Computed values

| formula | space group | case | method | result |
|---|---|---|---|---|
| monoclinic Ge$_2$SiN$_4$ | Pm, monoclinic | +1% uniaxial deformation along [010] | DFT (LDA) | longest distance from Si to its first shell of neighbours 1.783 Å; mean transverse strain -0.208 % |
| orthorhombic zirconium titanium silicide ZrTiSi$_2$ | Pmc2$_1$, orthorhombic | -1.2% biaxial strain parallel to (001) | DFT-PBEsol | longest distance from Si to its first shell of neighbours 2.856 Å; strain normal to the (001) plane 1.064 % |
| monoclinic Sn$_4$GeSi$_3$ | Pm, monoclinic | -3% uniaxial deformation along [010] | DFT-PBE | longest distance from Si to its first shell of neighbours 2.744 Å; mean transverse strain 0.834 % |
| orthorhombic GeSi$_5$C$_2$ | Pmm2, orthorhombic | +0.5% biaxial strain parallel to (001) | DFT-PBE | longest distance from Si to its first shell of neighbours 2.318 Å; strain normal to the (001) plane -0.416 % |
| open-framework silicon (Si24) | - | -3.6% uniaxial deformation along [010] | DFT-PBE | longest distance from Si to its first shell of neighbours 2.397 Å; mean transverse strain 0.838 % |
| CoPtNi2Si4 | Pm | -1% biaxial strain in the (001) plane | DFT (r2SCAN) | longest distance from Si to its first shell of neighbours 2.585 Å; strain normal to the (001) plane 0.889 % |
| orthorhombic Si$_2$GeO$_6$ | C222, orthorhombic | +1.6% uniaxial deformation along [100] | DFT-PBEsol | longest distance from Si to its first shell of neighbours 1.621 Å; mean transverse strain -0.566 % |
| orthorhombic SiGe$_9$ | Imm2, orthorhombic | - | DFT-PBEsol | longest distance from Si to its first shell of neighbours 2.424 Å |